Relaxed structures from a DFT study of the reaction B-O + H2S → B-SH + H-O of one molecule with one B-O bond in borophosphosilicate glass with three B and two P to 14 Si (modelled as Si28B6P4O75)

They can include metastable forms, forms that only their symmetry keeps from distorting, and reference structures, such as a clean host or a free molecule. Many lattices were held, and may come from another functional. Learned potentials proposed many of the starting structures, and made any amorphous part.

A cell of the film with the gas or its products, at a minimum along the reaction's path (6 B, 2 H, 75 O, 4 P, 1 S and 28 Si atoms), relaxed in r2SCAN+rVV10:
116
Lattice="11.586 -0.1033 0.2494 -0.1051 11.793 0.2544 0.2481 0.2535 11.7058" pbc="T T T"
S 3.567 3.487 0.18
O 8.413 1.218 0.421
Si 7.311 2.417 0.408
O -0.005 9.704 0.431
Si 1.85 7.024 0.706
O 2.171 8.642 0.76
O 0.27 6.786 0.885
O 1.902 11.115 0.89
O 5.927 1.793 1.011
O 9.565 8.046 1.055
Si 5.45 10.366 1.19
O 7.046 10.687 1.233
O 7.794 3.652 1.306
B 5.957 7.709 1.324
O 5.207 8.829 1.603
O 0.112 0.968 1.67
O 9.579 5.488 1.792
Si 10.391 6.853 1.786
O 2.711 6.306 1.874
Si 1.446 0.109 1.959
Si 8.962 4.102 2.329
O 4.8 11.374 2.281
Si 5.551 1.037 2.394
O 2.605 1.121 2.356
O 10.044 2.901 2.364
O 6.169 6.837 2.352
O 9.377 0.31 2.93
Si 10.538 1.457 2.876
O 6.867 0.918 3.287
O 4.561 1.915 3.321
O 10.659 7.374 3.331
B 3.208 1.774 3.37
O 1.047 10.825 3.376
Si 2.735 6.292 3.499
O 8.297 4.334 3.778
Si 5.713 7.105 3.902
O 1.415 7.189 3.927
Si 8.144 0.264 3.978
O 4.101 6.947 4.038
O 2.559 4.85 4.159
O 11.015 1.637 4.437
O 2.523 2.284 4.425
O 11.295 5.169 4.418
P 11.498 6.612 4.414
O 6.076 8.587 4.391
B 1.458 10.57 4.65
O 7.736 10.556 4.727
O 6.538 6.067 4.804
Si 7.561 4.859 5.105
O 2.711 10.932 5.059
O 8.548 1.201 5.24
Si 2.829 3.665 5.213
Si 6.515 9.746 5.405
O 0.556 9.959 5.471
O 5.28 10.778 5.63
Si 10.017 1.667 5.716
O 4.361 3.821 5.7
O 11.127 7.366 5.715
O 6.729 3.641 5.75
B 5.506 3.216 6.153
O 8.679 5.326 6.202
Si 0.311 8.621 6.322
Si 3.793 10.804 6.266
O 9.992 3.075 6.463
O 1.824 3.648 6.488
O 10.518 0.55 6.802
O 1.721 8.035 6.808
O 6.995 9.09 6.802
O 3.716 0.256 7.009
O 5.471 2.17 7.022
O 3.619 9.438 7.095
Si 9.433 4.353 7.263
B 2.788 8.477 7.55
O 0.898 1.427 7.76
O 10.888 8.801 7.767
Si 4.367 1.419 7.925
Si 1.718 2.838 7.883
O 10.749 5.05 7.962
P 11.032 0.789 8.267
O 3.177 2.41 8.407
O 8.371 3.959 8.401
Si 7.266 9.389 8.362
O 8.727 10.076 8.55
O 3.063 7.881 8.731
O 0.892 3.753 8.936
O 5.81 4.492 8.897
O 3.553 5.315 8.946
O 1.04 6.188 8.869
Si 10.262 9.736 8.894
O 6.086 10.361 8.889
O 11.137 11.115 9.008
O 10.206 1.618 9.133
O 5.099 0.863 9.244
O 7.271 8.033 9.224
P 11.57 4.935 9.299
B 4.877 5.404 9.308
Si 2.549 6.518 9.406
Si 7.317 4.312 9.549
O 5.243 6.522 10.029
Si 5.889 11.451 10.067
O 7.69 5.707 10.302
O 10.419 8.94 10.29
O 2.028 10.237 10.318
Si 6.756 7.022 10.366
O 10.796 4.982 10.527
O 7.384 11.891 10.515
O 7.236 3.123 10.615
O 2.53 6.662 11.004
H 3.938 2.538 11.303
H 2.591 3.934 11.367
O 5.15 10.86 11.389
P 1.746 10.128 11.739
O 6.738 7.764 11.792
Si 10.357 9.485 11.804
O 9.558 10.87 11.779
Si 8.234 11.762 11.89

A cell of the film with the gas or its products, at a minimum along the reaction's path (6 B, 2 H, 75 O, 4 P, 1 S and 28 Si atoms), relaxed in r2SCAN+rVV10:
116
Lattice="11.586 -0.1033 0.2494 -0.1051 11.793 0.2544 0.2481 0.2535 11.7058" pbc="T T T"
O -0.058 9.652 0.35
Si 7.423 2.312 0.436
O 8.504 1.086 0.472
Si 1.861 7.037 0.737
O 1.806 11.14 0.74
O 2.123 8.667 0.814
O 0.296 6.723 0.913
O 6.031 1.633 0.961
O 9.574 7.927 1.017
Si 5.399 10.327 1.235
O 7.002 10.618 1.273
O 7.83 3.526 1.396
B 5.967 7.709 1.377
O 5.142 8.787 1.631
O 0.083 0.95 1.723
Si 1.472 0.145 1.846
O 9.615 5.403 1.821
Si 10.408 6.775 1.794
O 2.744 6.338 1.895
O 2.643 1.21 2.073
O 4.774 11.338 2.339
Si 5.57 1 2.373
Si 8.964 4.054 2.406
O 6.199 6.864 2.422
O 10.057 2.871 2.528
O 9.36 0.277 3.018
Si 10.538 1.406 2.976
B 3.202 1.834 3.139
O 4.554 1.968 3.175
O 10.659 7.338 3.33
O 1.222 10.859 3.286
O 6.826 0.887 3.354
Si 2.743 6.317 3.518
O 8.248 4.375 3.81
O 1.417 7.204 3.95
Si 5.705 7.151 3.953
Si 8.116 0.269 4.054
O 4.094 6.98 4.079
O 2.46 2.307 4.173
O 2.564 4.875 4.178
P 11.501 6.629 4.448
O 6.042 8.646 4.428
O 11.024 1.544 4.543
O 11.309 5.187 4.516
B 1.525 10.623 4.59
O 6.513 6.122 4.879
O 7.733 10.575 4.857
Si 2.788 3.586 5.107
Si 7.525 4.898 5.14
O 2.732 11.015 5.087
O 8.512 1.257 5.283
O 0.577 10 5.349
Si 6.482 9.769 5.483
O 4.3 3.664 5.659
O 11.123 7.434 5.715
O 5.272 10.829 5.714
Si 9.987 1.667 5.788
O 6.68 3.684 5.778
B 5.483 3.2 6.176
O 8.675 5.351 6.204
Si 0.257 8.744 6.291
Si 3.775 10.869 6.318
O 1.755 3.461 6.359
O 10.004 3.094 6.501
O 10.408 0.552 6.915
O 6.906 9.07 6.874
O 3.686 0.338 7.047
O 1.6 8.177 6.955
O 5.494 2.22 7.125
O 3.562 9.509 7.145
Si 9.43 4.392 7.269
B 2.767 8.511 7.578
O 10.745 9.009 7.627
O 0.863 1.332 7.818
Si 1.643 2.755 7.801
O 10.754 5.117 7.937
Si 4.356 1.473 7.982
P 10.956 0.794 8.364
O 3.137 2.501 8.394
O 8.38 4.029 8.413
Si 7.134 9.363 8.442
O 3.199 7.747 8.617
O 8.592 10.05 8.661
O 0.897 3.769 8.817
O 1.073 6.188 8.862
Si 10.148 9.744 8.904
O 5.974 10.38 8.94
H 3.186 4.302 9.021
O 5.836 4.408 9.142
O 3.541 5.213 9.075
O 10.217 1.715 9.212
O 10.986 11.133 9.152
O 5.023 0.893 9.323
P 11.578 4.948 9.261
O 7.096 8.001 9.279
Si 2.561 6.53 9.428
Si 7.386 4.303 9.639
B 4.91 5.066 9.992
Si 5.81 11.461 10.132
O 10.398 8.832 10.217
O 5.196 6.426 10.301
O 2.012 10.075 10.264
O 7.719 5.721 10.384
O 10.83 4.959 10.502
Si 6.704 6.983 10.469
O 7.504 3.062 10.642
O 7.312 11.882 10.575
O 2.534 6.765 10.997
H 4.565 2.877 11.058
O 5.077 10.856 11.448
S 4.344 4.104 11.553
Si 10.318 9.361 11.743
P 1.697 10.08 11.685
O 9.457 10.704 11.72
O 6.798 7.792 11.868
Si 8.199 11.669 11.92

A cell of the film after the reaction (6 B, 2 H, 75 O, 4 P, 1 S and 28 Si atoms), relaxed in r2SCAN+rVV10:
116
Lattice="11.586 -0.1033 0.2494 -0.1051 11.793 0.2544 0.2481 0.2535 11.7058" pbc="T T T"
Si 7.417 2.304 0.442
O -0.066 9.65 0.35
O 8.496 1.075 0.482
Si 1.867 7.048 0.737
O 1.793 11.151 0.725
O 2.116 8.679 0.83
O 0.303 6.716 0.895
O 6.024 1.624 0.963
O 9.572 7.907 0.995
Si 5.391 10.311 1.227
O 6.993 10.603 1.271
O 7.821 3.515 1.408
B 5.955 7.693 1.381
O 5.13 8.773 1.623
O 0.081 0.955 1.727
Si 1.473 0.154 1.837
O 9.626 5.384 1.804
Si 10.412 6.76 1.774
O 2.747 6.351 1.899
O 2.643 1.222 2.058
O 4.762 11.323 2.328
Si 5.566 0.98 2.371
Si 8.96 4.051 2.41
O 6.181 6.853 2.433
O 10.045 2.863 2.545
O 9.364 0.264 3.027
Si 10.536 1.399 2.986
B 3.203 1.831 3.134
O 4.556 1.945 3.185
O 6.824 0.854 3.348
O 10.658 7.326 3.307
O 1.234 10.866 3.276
Si 2.737 6.323 3.522
O 8.249 4.4 3.809
O 1.409 7.206 3.949
Si 5.695 7.152 3.964
Si 8.118 0.258 4.06
O 4.084 6.985 4.098
O 2.459 2.31 4.163
O 2.557 4.877 4.17
P 11.49 6.637 4.444
O 6.037 8.652 4.425
O 11.296 5.197 4.539
O 11.023 1.536 4.553
B 1.548 10.636 4.578
O 6.509 6.131 4.895
O 7.744 10.568 4.879
Si 2.79 3.588 5.098
Si 7.526 4.909 5.146
O 2.758 11.034 5.064
O 8.506 1.263 5.277
O 0.61 10.016 5.351
Si 6.487 9.761 5.491
O 4.306 3.669 5.639
O 11.103 7.47 5.69
O 5.284 10.827 5.73
Si 9.98 1.67 5.791
O 6.685 3.688 5.777
B 5.484 3.204 6.168
O 8.674 5.359 6.213
Si 0.267 8.754 6.276
Si 3.78 10.873 6.313
O 1.765 3.463 6.356
O 9.999 3.101 6.498
O 10.387 0.559 6.928
O 1.601 8.146 6.926
O 6.904 9.047 6.877
O 3.686 0.337 7.045
O 5.489 2.225 7.118
O 3.541 9.511 7.128
Si 9.43 4.396 7.274
B 2.765 8.494 7.55
O 10.774 9.035 7.625
O 0.856 1.342 7.806
Si 1.649 2.758 7.798
O 10.756 5.117 7.945
Si 4.358 1.473 7.979
P 10.951 0.811 8.369
O 3.136 2.493 8.399
O 8.379 4.025 8.415
Si 7.146 9.36 8.439
O 3.206 7.729 8.585
O 8.601 10.058 8.637
O 0.911 3.777 8.817
O 1.067 6.195 8.886
Si 10.156 9.758 8.896
O 5.982 10.375 8.932
H 3.159 4.298 9.079
O 5.834 4.398 9.149
O 3.532 5.203 9.094
O 10.224 1.741 9.217
O 10.979 11.154 9.166
O 5.031 0.889 9.316
P 11.579 4.946 9.269
O 7.128 8.01 9.296
Si 2.565 6.536 9.428
Si 7.385 4.294 9.643
B 4.916 5.071 9.995
Si 5.813 11.454 10.126
O 10.398 8.839 10.206
O 5.205 6.437 10.27
O 2.004 10.059 10.265
O 7.721 5.713 10.385
O 10.827 4.94 10.508
Si 6.714 6.981 10.468
O 7.507 3.055 10.648
O 7.313 11.873 10.575
O 2.556 6.801 10.993
H 4.556 2.903 11.112
O 5.075 10.843 11.436
S 4.37 4.144 11.586
Si 10.314 9.354 11.735
P 1.689 10.081 11.686
O 9.451 10.695 11.726
O 6.796 7.77 11.878
Si 8.193 11.659 11.925

A cell of the film with the gas or its products, at a minimum along the reaction's path (6 B, 2 H, 75 O, 4 P, 1 S and 28 Si atoms), relaxed in r2SCAN+rVV10:
116
Lattice="11.6022 -0.2262 0.2442 -0.2275 11.764 -0.137 0.246 -0.1383 11.7051" pbc="T T T"
O 1.505 8.833 -0.03
Si 5.789 8.588 0.055
O 10.755 0.474 0.311
O 8.369 1.546 0.306
O 4.783 9.824 0.287
O 5.139 7.172 0.519
O 9.804 3.651 0.653
O 8.323 10.802 0.666
O 2.538 3.346 0.768
Si 10.241 5.187 0.877
O 7.141 8.778 0.914
Si 9.306 0.447 1.024
O 0.169 5.496 1.165
O 4.742 0.617 1.268
P 1.912 9.139 1.432
B 7.908 9.768 1.448
O 2.55 10.575 1.425
Si 4.189 10.817 1.402
O 4.399 4.841 1.6
O 6.92 5.646 1.669
Si 5.37 6.143 1.753
P 3.05 4.101 1.898
O 9.289 5.928 1.931
O 2.783 8.122 2.022
B 0.921 5.86 2.245
O 0.53 9.285 2.16
B 8.004 6.223 2.289
O 2.124 5.226 2.509
O 9.485 0.794 2.61
O 8.284 9.733 2.754
O 4.929 10.457 2.783
O 0.493 6.798 3.141
O 3.357 3.213 3.154
O 5.091 6.764 3.2
O 7.807 7.21 3.205
Si 0.09 8.332 3.448
H 7.501 3.344 3.476
Si 8.555 8.519 3.79
O 10.124 8.233 3.885
O 7.494 0.819 4.048
P 9.061 0.69 4.11
H 6.408 4.721 4.258
Si 4.524 10.264 4.33
O 2.929 10.447 4.406
S 7.642 4.246 4.457
O 5.278 2.131 4.556
Si 3.79 2.741 4.649
O 9.484 2.09 4.699
Si 4.93 7.213 4.726
O 0.816 8.922 4.736
O 9.376 11.338 4.733
O 4.939 8.814 4.863
Si 6.289 1.021 5.148
O 2.863 1.559 5.228
O 0.315 1.906 5.171
O 7.89 8.744 5.244
O 5.298 11.377 5.21
O 3.534 6.602 5.253
O 1.306 5.023 5.418
Si 1.778 9.98 5.443
O 3.715 4.024 5.633
O 6.19 6.722 5.65
Si 10.564 2.403 5.886
O 10.684 4.017 5.926
Si 2.813 5.343 5.941
O 1.067 11.348 5.934
Si 1.493 1.182 6.001
B 11.605 5.008 5.995
Si 7.427 7.586 6.271
O 11.223 6.269 6.409
O 8.735 6.6 6.549
O 6.909 1.49 6.556
O 2.486 9.18 6.646
P 10.102 7.038 7.201
O 10.127 1.901 7.344
O 10.353 8.468 7.253
O 1.432 1.82 7.484
O 2.717 5.65 7.511
O 6.972 8.186 7.687
Si 3.05 9.365 8.127
Si 6.866 1.269 8.152
O 4.489 8.687 8.291
O 3.099 10.95 8.437
O 5.728 0.187 8.522
O 10.067 6.329 8.611
O 8.269 0.696 8.691
Si 9.756 1.312 8.795
O 3.637 1.788 8.828
Si 5.818 7.921 8.775
Si 2.073 2.21 8.915
O 6.526 2.664 8.903
Si 2.237 5.345 9.02
O 5.55 6.334 8.959
O 2.013 8.69 9.147
Si 4.265 0.338 9.17
O 1.948 3.776 9.165
O 10.744 0.158 9.346
O 0.863 6.089 9.352
B 4.769 5.566 9.775
O 9.797 2.521 9.891
Si 11.031 6.49 9.924
O 3.435 5.853 9.969
O 1.315 1.435 10.109
O 6.354 8.462 10.19
Si 0.983 9.109 10.296
O 0.647 10.659 10.312
Si 6.281 3.227 10.408
O 5.283 4.469 10.372
O 11.232 8.027 10.378
Si 11.771 0.104 10.605
O 4.319 0.208 10.777
O 7.713 3.661 11.028
O 10.316 5.728 11.129
Si 9.049 2.805 11.308
O 5.649 2.108 11.383
B 4.971 0.986 11.699

A cell of the film after the reaction (6 B, 2 H, 75 O, 4 P, 1 S and 28 Si atoms), relaxed in r2SCAN+rVV10:
116
Lattice="11.6022 -0.2262 0.2442 -0.2275 11.764 -0.137 0.246 -0.1383 11.7051" pbc="T T T"
Si 5.814 8.613 0.06
O 1.388 8.738 0.077
O 4.797 9.848 0.276
O 10.782 0.558 0.465
O 8.38 1.592 0.538
O 5.115 7.211 0.479
O 9.777 3.769 0.681
Si 10.328 5.288 0.736
O 2.296 3.293 0.786
H 6.892 4.83 0.786
O 8.39 10.831 0.795
O 7.144 8.819 0.937
O 0.204 5.586 1.134
Si 9.346 0.482 1.209
O 4.681 0.608 1.298
O 2.546 10.497 1.438
Si 4.174 10.793 1.415
O 4.008 5.013 1.461
O 9.311 6.25 1.544
P 1.889 9.072 1.506
B 7.911 9.776 1.516
O 6.62 5.336 1.572
Si 5.205 6.101 1.666
P 2.857 4.058 1.887
O 2.761 8.039 2.07
B 0.827 5.822 2.324
O 0.552 9.277 2.291
O 1.893 5.022 2.696
B 8.608 6.032 2.708
O 9.555 0.802 2.796
O 8.219 9.7 2.835
O 4.915 10.438 2.797
O 3.436 3.15 3.027
O 5.14 6.724 3.135
O 0.396 6.766 3.204
O 7.98 7.078 3.305
S 8.838 4.428 3.547
Si 0.074 8.31 3.55
Si 8.544 8.499 3.856
O 10.124 8.309 3.996
O 7.495 0.734 4.126
P 9.055 0.637 4.272
Si 4.521 10.201 4.342
O 2.926 10.363 4.432
O 5.294 2.08 4.518
Si 3.798 2.678 4.54
H 8.268 4.788 4.707
Si 4.912 7.133 4.66
O 4.935 8.736 4.834
O 0.85 8.817 4.843
O 9.362 11.257 4.858
O 9.383 2.007 4.98
O 2.837 1.511 5.11
Si 6.258 0.967 5.172
O 0.283 1.871 5.205
O 3.49 6.542 5.151
O 5.268 11.321 5.246
O 7.787 8.714 5.264
O 3.703 3.962 5.506
Si 1.789 9.927 5.495
O 1.283 4.985 5.55
O 6.139 6.62 5.617
Si 2.841 5.274 5.896
O 1.066 11.311 5.915
Si 1.509 1.141 5.961
Si 10.567 2.332 6.057
B 11.574 4.961 6.084
O 10.686 3.941 6.172
O 11.14 6.254 6.309
Si 7.341 7.517 6.251
O 8.66 6.537 6.492
O 6.826 1.504 6.586
O 2.486 9.181 6.741
P 10.029 7.032 7.099
O 10.246 8.467 7.105
O 1.515 1.766 7.448
O 10.231 1.786 7.525
O 2.963 5.505 7.48
O 6.916 8.105 7.677
Si 6.828 1.284 8.184
Si 3.066 9.472 8.2
O 4.535 8.867 8.372
O 3.026 11.078 8.409
O 10.028 6.375 8.531
O 5.653 0.266 8.59
O 8.212 0.648 8.696
Si 5.798 7.971 8.816
Si 9.7 1.221 8.928
Si 1.992 2.238 8.912
Si 2.238 5.322 8.907
O 3.587 1.911 8.951
O 6.57 2.691 8.956
O 0.936 6.253 8.958
O 5.415 6.416 9.026
O 1.729 3.806 9.09
Si 4.185 0.43 9.219
O 2.111 8.814 9.301
O 10.623 0.054 9.554
Si 11.116 6.533 9.737
B 4.7 5.578 9.822
O 9.678 2.447 10.006
O 3.346 5.734 10.002
O 1.219 1.447 10.084
O 6.427 8.487 10.201
O 11.266 8.045 10.287
Si 6.237 3.223 10.449
O 5.318 4.519 10.41
Si 0.984 9.131 10.386
O 0.636 10.677 10.506
Si 11.733 0.107 10.741
O 4.213 0.218 10.819
O 10.576 5.606 10.908
O 7.645 3.642 11.175
O 5.561 2.109 11.396
Si 9.018 2.802 11.442
B 4.886 0.983 11.735

A cell of the film with the gas or its products, at a minimum along the reaction's path (6 B, 2 H, 75 O, 4 P, 1 S and 28 Si atoms), relaxed in r2SCAN+rVV10:
116
Lattice="11.6022 -0.2262 0.2442 -0.2275 11.764 -0.137 0.246 -0.1383 11.7051" pbc="T T T"
O 1.528 8.983 0.028
B 4.782 1.202 0.129
Si 5.901 8.618 0.127
O 8.297 1.624 0.333
O 10.635 0.499 0.35
O 4.931 9.877 0.393
O 5.253 7.197 0.568
O 9.834 3.676 0.707
O 2.795 3.39 0.821
O 8.201 10.866 0.765
Si 10.289 5.202 0.978
O 7.253 8.735 1.01
Si 9.191 0.51 1.077
H 0.585 2.63 1.169
O 0.239 5.508 1.194
O 4.874 0.663 1.388
P 1.993 9.218 1.486
B 7.943 9.78 1.545
O 2.672 10.633 1.502
Si 4.312 10.861 1.506
O 4.543 4.923 1.707
O 7.021 5.687 1.831
Si 5.482 6.23 1.851
P 3.197 4.188 1.971
O 2.856 8.157 2.003
O 9.387 5.873 2.123
B 1.004 5.902 2.259
O 0.643 9.368 2.27
B 8.112 6.252 2.426
S 0.693 2.319 2.465
O 2.24 5.328 2.487
O 9.313 0.888 2.661
O 8.375 9.743 2.831
H 10.988 2.243 2.924
O 5.022 10.482 2.902
O 0.558 6.845 3.145
O 5.166 6.942 3.245
O 3.483 3.369 3.271
O 7.94 7.205 3.374
Si 0.191 8.372 3.519
Si 8.654 8.56 3.902
O 10.228 8.309 3.987
P 8.959 0.803 4.18
O 7.399 0.913 4.156
Si 4.557 10.307 4.436
O 2.958 10.479 4.441
O 9.39 2.215 4.755
O 5.262 2.262 4.772
Si 3.763 2.847 4.78
Si 4.973 7.271 4.797
O 0.92 8.889 4.841
O 9.311 11.464 4.794
O 4.972 8.871 5.012
Si 6.239 1.1 5.294
O 2.786 1.657 5.258
O 0.213 1.925 5.304
O 3.569 6.636 5.283
O 7.953 8.791 5.339
O 5.25 11.456 5.341
O 1.282 5.123 5.458
Si 1.829 10.024 5.507
O 6.235 6.743 5.692
O 3.636 4.084 5.814
Si 10.48 2.481 5.957
O 10.662 4.089 5.986
Si 2.777 5.447 6.022
O 1.07 11.38 5.951
Si 1.449 1.223 6.062
B 11.587 5.076 6.074
Si 7.437 7.629 6.344
O 11.218 6.317 6.557
O 6.909 1.554 6.683
O 8.736 6.648 6.674
O 2.581 9.306 6.735
P 10.095 7.097 7.333
O 10.004 2 7.409
O 10.351 8.526 7.372
O 1.417 1.804 7.57
O 2.628 5.835 7.574
O 6.92 8.251 7.728
Si 6.828 1.343 8.279
Si 3.043 9.46 8.254
O 4.479 8.801 8.5
O 5.67 0.283 8.638
O 3.053 11.034 8.621
O 8.219 0.753 8.829
O 10.044 6.408 8.753
Si 9.701 1.386 8.864
Si 5.822 7.996 8.872
O 3.58 1.871 8.996
Si 2.012 2.28 8.995
O 6.507 2.752 9.008
O 5.516 6.416 9.048
O 1.885 3.862 9.134
Si 2.19 5.437 9.078
O 1.937 8.762 9.187
Si 4.225 0.428 9.33
O 10.71 0.233 9.375
O 0.832 6.161 9.509
B 4.744 5.633 9.862
O 9.777 2.599 9.953
O 3.403 5.887 10.035
Si 11.003 6.573 10.069
O 1.21 1.568 10.211
O 6.457 8.507 10.26
Si 0.956 9.208 10.372
O 0.613 10.758 10.358
Si 6.279 3.321 10.515
O 5.275 4.554 10.474
O 11.207 8.111 10.523
Si 11.7 0.183 10.662
O 4.328 0.298 10.934
O 7.719 3.781 11.106
O 10.283 5.817 11.278
Si 9.031 2.882 11.369
O 5.689 2.189 11.496

A cell of the film with the gas or its products, at a minimum along the reaction's path (6 B, 2 H, 75 O, 4 P, 1 S and 28 Si atoms), relaxed in r2SCAN+rVV10:
116
Lattice="11.6022 -0.2262 0.2442 -0.2275 11.764 -0.137 0.246 -0.1383 11.7051" pbc="T T T"
O 1.519 8.952 -0.056
B 4.771 1.17 0.092
Si 5.904 8.589 0.116
O 10.603 0.557 0.301
O 8.257 1.653 0.335
O 4.926 9.846 0.359
O 5.258 7.178 0.591
O 9.802 3.7 0.674
O 8.196 10.919 0.793
O 2.559 3.407 0.919
Si 10.219 5.223 0.997
O 7.27 8.764 0.965
Si 9.191 0.566 1.073
O 0.153 5.53 1.265
O 4.813 0.624 1.352
P 1.956 9.13 1.414
H 1.879 1.356 1.523
B 7.907 9.825 1.545
O 2.67 10.527 1.473
Si 4.297 10.813 1.472
O 4.387 4.94 1.721
O 6.913 5.628 1.922
Si 5.387 6.209 1.887
O 2.774 8.031 1.922
P 3.052 4.195 2.039
O 9.283 5.85 2.139
O 0.598 9.306 2.178
B 0.903 5.931 2.336
S 1.115 0.88 2.521
B 8.016 6.237 2.455
O 9.404 0.99 2.636
H 0.44 2.037 2.589
O 2.104 5.309 2.615
O 8.258 9.793 2.856
O 5.019 10.447 2.862
O 0.464 6.87 3.221
O 3.36 3.36 3.321
O 5.065 6.947 3.266
O 7.862 7.242 3.353
Si 0.124 8.425 3.497
O 10.162 8.376 3.941
Si 8.581 8.593 3.889
P 9.011 0.91 4.144
O 7.448 1.036 4.101
Si 4.576 10.348 4.41
O 2.979 10.532 4.428
O 9.451 2.313 4.724
O 5.287 2.351 4.728
Si 3.777 2.903 4.822
Si 4.943 7.314 4.818
O 0.866 9.013 4.779
O 9.562 -0.202 4.906
O 4.986 8.918 5.013
Si 6.273 1.181 5.231
O 5.299 11.525 5.248
O 0.28 2.051 5.293
O 7.926 8.805 5.348
O 2.87 1.709 5.403
O 3.537 6.729 5.355
O 1.281 5.173 5.5
Si 1.819 10.096 5.468
O 6.215 6.755 5.679
O 3.668 4.173 5.82
O 1.073 11.449 5.939
Si 10.514 2.554 5.952
O 10.658 4.166 6.026
Si 1.465 1.29 6.083
B 11.587 5.147 6.107
Si 2.772 5.506 6.065
Si 7.416 7.636 6.344
O 6.917 1.615 6.641
O 11.218 6.396 6.569
O 8.719 6.661 6.675
O 2.553 9.327 6.68
O 10.015 2.027 7.381
P 10.065 7.129 7.351
O 10.283 8.564 7.413
O 1.373 1.846 7.599
O 2.602 5.865 7.622
O 6.879 8.245 7.724
Si 6.826 1.353 8.23
Si 3.008 9.462 8.203
O 5.66 0.285 8.544
O 4.429 8.776 8.48
O 3.043 11.037 8.568
O 8.219 0.755 8.768
Si 9.696 1.405 8.829
O 10.025 6.407 8.756
Si 5.774 7.971 8.856
O 3.577 1.875 8.973
Si 2.012 2.3 9.009
O 6.486 2.732 9.008
O 5.473 6.387 9.02
Si 2.165 5.462 9.124
O 1.868 8.785 9.11
O 1.901 3.881 9.175
O 10.723 0.269 9.341
Si 4.228 0.424 9.265
O 0.795 6.164 9.561
O 9.727 2.611 9.928
B 4.705 5.629 9.861
O 3.378 5.925 10.077
Si 10.964 6.592 10.085
O 1.229 1.573 10.223
O 6.424 8.455 10.244
Si 0.916 9.226 10.32
O 0.592 10.778 10.354
Si 6.24 3.312 10.506
O 5.218 4.531 10.459
O 11.158 8.143 10.489
Si 11.693 0.212 10.643
O 4.365 0.265 10.866
O 7.674 3.794 11.096
Si 8.993 2.899 11.349
O 10.235 5.88 11.316
O 5.641 2.191 11.503

A cell of the film with the gas or its products, at a minimum along the reaction's path (6 B, 2 H, 75 O, 4 P, 1 S and 28 Si atoms), relaxed in r2SCAN+rVV10:
116
Lattice="11.6022 -0.2262 0.2442 -0.2275 11.764 -0.137 0.246 -0.1383 11.7051" pbc="T T T"
B 4.534 1.417 0.243
Si 5.872 8.54 0.151
O 1.383 8.88 0.162
O 4.844 9.774 0.292
O 10.672 0.555 0.373
O 8.288 1.625 0.408
O 5.309 7.08 0.642
O 9.665 3.742 0.729
O 3.562 2.559 0.841
Si 10.277 5.217 0.845
O 8.274 10.868 0.808
O 0.274 5.362 0.884
O 7.199 8.785 1.04
Si 9.233 0.53 1.113
O 4.928 0.614 1.36
O 2.464 4.71 1.443
O 2.648 10.609 1.437
Si 4.291 10.839 1.388
B 1.085 4.489 1.534
O 4.918 4.585 1.554
P 1.964 9.199 1.575
B 7.823 9.859 1.6
P 3.643 3.741 1.743
O 7.25 5.716 1.838
Si 5.654 6.046 1.835
O 9.6 6.024 2.087
O 2.841 8.162 2.114
H 10.85 2.929 2.442
B 8.299 6.364 2.429
O 0.673 9.474 2.415
S 0.551 3.062 2.496
O 9.448 0.904 2.696
O 4.975 10.392 2.782
O 8.023 9.896 2.944
O 3.538 3.354 3.232
H 10.998 6.422 3.174
O 5.164 6.524 3.272
O 0.145 7.001 3.442
O 8.101 7.308 3.369
Si 0.06 8.598 3.679
Si 8.555 8.766 3.968
O 10.14 8.834 4.02
O 7.428 0.93 4.101
P 8.985 0.816 4.192
Si 4.568 10.194 4.318
O 2.984 10.42 4.486
O 5.27 2.147 4.758
O 9.385 2.225 4.788
Si 3.807 2.792 4.764
Si 4.981 7.124 4.752
O 4.999 8.726 4.793
O 9.282 11.473 4.841
O 0.864 8.989 4.996
O 2.746 1.671 5.189
O 5.329 11.302 5.224
Si 6.263 0.975 5.253
O 0.174 1.829 5.306
O 3.564 6.601 5.316
O 7.835 8.812 5.404
O 1.316 5.063 5.461
Si 1.895 10.036 5.618
O 6.246 6.66 5.676
O 3.702 4.051 5.758
B 0.02 5.271 5.822
Si 10.487 2.453 5.985
O 10.697 4.056 6.003
Si 2.802 5.381 6.027
Si 1.458 1.25 6.082
O 1.201 11.415 6.103
Si 7.425 7.562 6.343
O 11.261 6.282 6.564
O 8.77 6.614 6.559
O 6.875 1.363 6.682
O 2.643 9.275 6.823
P 10.104 7.082 7.257
O 10.339 8.516 7.267
O 10.009 1.991 7.445
O 1.414 1.971 7.53
O 2.669 5.703 7.591
O 6.944 8.103 7.769
Si 6.818 1.274 8.294
Si 3.101 9.437 8.349
O 4.528 8.74 8.565
O 10 6.438 8.691
O 3.098 11.006 8.696
O 5.671 0.275 8.82
O 8.225 0.707 8.84
Si 9.697 1.354 8.89
O 3.584 1.861 8.914
O 6.554 2.765 8.877
Si 5.84 7.878 8.909
Si 2.029 2.295 8.99
O 5.508 6.296 9.049
Si 2.176 5.424 9.102
O 1.893 3.856 9.297
O 2.013 8.748 9.316
O 10.723 0.212 9.403
O 0.796 6.165 9.417
Si 4.192 0.447 9.45
B 4.693 5.549 9.846
O 9.748 2.558 9.995
Si 10.979 6.602 9.985
O 3.379 5.914 10.058
O 1.241 1.53 10.178
O 6.501 8.329 10.303
Si 6.253 3.241 10.406
O 5.135 4.398 10.406
Si 0.963 9.184 10.449
O 0.62 10.738 10.435
O 11.202 8.122 10.461
Si 11.724 0.169 10.685
O 4.04 0.441 11.044
O 7.654 3.78 11.041
O 10.224 5.836 11.175
O 5.815 2.003 11.303
Si 8.939 2.866 11.369
